{"compound": "TiSe₂", "space_group": "Pbcn", "system": "biaxially strained by -1.6% in the (001) plane", "method": "PBEsol", "remark": "doubtful", "DOS within ~0.4 eV of EF [states/eV per atom]": 0.392}
{"compound": "Au₂CdPd", "space_group": "F222", "method": "WC", "DOS within ~0.4 eV of EF [states/eV per atom]": 0.275}
{"compound": "Zn₆In₃MgCa₂", "space_group": "I4mm", "method": "r²SCAN", "DOS within ~0.4 eV of EF [states/eV per atom]": 0.351, "maximum zone-centre vibrational frequency of the computational cell [1/cm]": 221.7}
{"compound": "Pb₃NbTi₂Mg₆", "space_group": "C2/m", "method": "HSE06", "DOS within ~0.4 eV of EF [states/eV per atom]": 0.443, "E_mix (ref. Mg₂TiPb and Mg₂NbPb, both P4/mmm) [meV per atom]": -0.915}
{"compound": "Ag₄YBa", "space_group": "C2/m", "method": "PBEsol", "DOS within ~0.4 eV of EF [states/eV per atom]": 0.594, "maximum zone-centre vibrational frequency of the computational cell [1/cm]": 159.7}
{"compound": "AlMoNb₂C₂", "space_group": "P6₃mc", "method": "r²SCAN", "DOS within ~0.4 eV of EF [states/eV per atom]": 0.388}
{"compound": "TiCrAs₂", "space_group": "P-3m1", "method": "r²SCAN+SOC", "DOS within ~0.4 eV of EF [states/eV per atom]": 0.548, "largest atomic spin magnetic moment [μB]": 3.125, "largest magnitude of the atomic orbital moment μL [μB]": 0.010}
{"compound": "In₂CdAg₃Pd₃Pt₃", "space_group": "Cmm2", "method": "WC", "DOS within ~0.4 eV of EF [states/eV per atom]": 0.284}
{"compound": "TaMg₅O₆", "space_group": "C2/m", "method": "PBEsol", "remark": "doubtful: a missing or small moment may come from starting with too little spin, or none", "DOS within ~0.4 eV of EF [states/eV per atom]": 0.536, "modulus of rigidity (Hill average) [GPa]": 39.07, "Young's modulus (Voigt–Reuss–Hill average) [GPa]": 107.3}
{"compound": "C2Si3", "space_group": "Cm", "method": "LAK", "DOS within ~0.4 eV of EF [states/eV per atom]": 0.200}
{"compound": "In₂Co₆CN", "space_group": "Fm-3m", "method": "GAM", "DOS within ~0.4 eV of EF [states/eV per atom]": 0.924, "degree of spin polarisation around EF [%]": -56.42, "modulus of rigidity (Hill average) [GPa]": 106.2, "Young's modulus (Voigt–Reuss–Hill average) [GPa]": 260.8, "maximum zone-centre vibrational frequency of the computational cell [1/cm]": 582.4, "largest atomic spin magnetic moment [μB]": 1.117}
{"compound": "Ti3Nb3Al2C4", "space_group": "P3m1", "method": "PBEsol", "DOS within ~0.4 eV of EF [states/eV per atom]": 0.327, "modulus of rigidity (Hill average) [GPa]": 135.2, "Young's modulus (Voigt–Reuss–Hill average) [GPa]": 328.6, "c11 [GPa]": 368.0, "c12 [GPa]": 98.46, "c13 [GPa]": 116.6}
{"compound": "HfNb₃Ta₂C₆", "space_group": "P3m1", "method": "LDA", "DOS within ~0.4 eV of EF [states/eV per atom]": 0.320}
{"compound": "Sn₄GaZnMn₆", "space_group": "P6/mmm", "method": "BLYP+SOC", "DOS within ~0.4 eV of EF [states/eV per atom]": 0.962, "largest atomic spin magnetic moment [μB]": 2.305, "largest magnitude of the atomic orbital moment μL [μB]": 0.020}
{"compound": "HfTiNbSe6", "space_group": "R3", "method": "vdW-DF-cx", "DOS within ~0.4 eV of EF [states/eV per atom]": 0.463}
{"compound": "Zr₂PSe₂", "space_group": "C2/m", "method": "r²SCAN", "DOS within ~0.4 eV of EF [states/eV per atom]": 0.305}
{"compound": "In₃HfN₄", "space_group": "Pm-3m", "method": "r²SCAN", "DOS within ~0.4 eV of EF [states/eV per atom]": 0.254, "maximum zone-centre vibrational frequency of the computational cell [1/cm]": 479.1, "E_mix (ref. HfN and InN, both Fm-3m) [meV per atom]": 151.9}
{"compound": "BiSc₄Sb₃S₄", "space_group": "I4mm", "method": "HSE06", "DOS within ~0.4 eV of EF [states/eV per atom]": 0.342}
{"compound": "CrSb₂", "space_group": "I4/mcm", "experimental value": "CrSb2 (marcasite/loellingite type, Pnnm): ordered moment 1.94 μB (for Cr, 4 K, neutron diffraction)", "method": "OFR2", "DOS within ~0.4 eV of EF [states/eV per atom]": 0.616, "degree of spin polarisation around EF [%]": 23.68, "largest atomic spin magnetic moment [μB]": 2.414}
{"compound": "Ti3CoIr2Al6", "space_group": "Cmmm", "method": "OFR2", "DOS within ~0.4 eV of EF [states/eV per atom]": 0.653}
{"compound": "Pd₁₀VTa", "space_group": "C2/m", "method": "LDA", "DOS within ~0.4 eV of EF [states/eV per atom]": 0.790, "degree of spin polarisation around EF [%]": 21.33, "largest atomic spin magnetic moment [μB]": 1.116}
{"compound": "Al₆WMoTi₄", "space_group": "C2/m", "method": "r²SCAN", "DOS within ~0.4 eV of EF [states/eV per atom]": 0.584}
{"compound": "PdMn₂V₃", "space_group": "P4/mmm", "method": "HISS", "DOS within ~0.4 eV of EF [states/eV per atom]": 0.440}
{"compound": "PbZr₂O₂", "space_group": "I4/mmm", "method": "TM", "DOS within ~0.4 eV of EF [states/eV per atom]": 0.453}
{"compound": "Al₂TaHf₃", "space_group": "P-3m1", "method": "r²SCAN", "DOS within ~0.4 eV of EF [states/eV per atom]": 0.738, "maximum zone-centre vibrational frequency of the computational cell [1/cm]": 318.1}
{"compound": "Hg₃Mn₅S₈", "space_group": "P3m1", "method": "PBEsol+SOC", "remark": "not the ground state", "DOS within ~0.4 eV of EF [states/eV per atom]": 0.170, "largest atomic spin magnetic moment [μB]": 4.367, "largest magnitude of the atomic orbital moment μL [μB]": 0.003}
{"compound": "Ag₂Ti", "space_group": "P6/mmm", "method": "optB88-vdW", "DOS within ~0.4 eV of EF [states/eV per atom]": 0.866}
{"compound": "Al₄Sc₃YGe₄", "space_group": "Cm", "method": "rev-vdW-DF2", "DOS within ~0.4 eV of EF [states/eV per atom]": 0.342}
{"compound": "WTiMo2Te8", "space_group": "Pmm2", "system": "at 1.5 GPa", "method": "rVV10", "DOS within ~0.4 eV of EF [states/eV per atom]": 0.475}
{"compound": "InScLaMg", "space_group": "Imm2", "method": "PBEsol", "DOS within ~0.4 eV of EF [states/eV per atom]": 0.791}
{"compound": "Ba3GaO", "space_group": "Pm-3m", "method": "WC", "DOS within ~0.4 eV of EF [states/eV per atom]": 0.783, "maximum zone-centre vibrational frequency of the computational cell [1/cm]": 297.7}
{"compound": "WTeSe4", "space_group": "P2/m", "method": "LDA", "DOS within ~0.4 eV of EF [states/eV per atom]": 0.490}